First-principles data

At the DFT (r2SCAN) level, Zn₈Nb₃Hf (space group P3m1, No. 156) shows an unsigned on-site spin magnetic moment (Hf, w/ SOC) of 0.35 μ_B. According to r2SCAN+rVV10, LiTlPaSe3 (space group P21/m) has an unsigned on-site spin magnetic moment (Pa, w/ SOC) of 0.86 μ_B. At the DFT (r2SCAN) level, Mn2Co4Sn2C (space group I4/mmm) shows an unsigned on-site spin magnetic moment (Mn, w/ SOC) of 3.12 μ_B and an unsigned on-site spin magnetic moment (Co, w/ SOC) of 1.08 μ_B. At the DFT (r2SCAN) level, Pt₂LiNa₂O₆ (space group C2/m, No. 12) shows an unsigned on-site spin magnetic moment (Pt, w/ SOC) of 0.00 μ_B and a total spin moment (SOC included) of 0.00 μB per formula unit.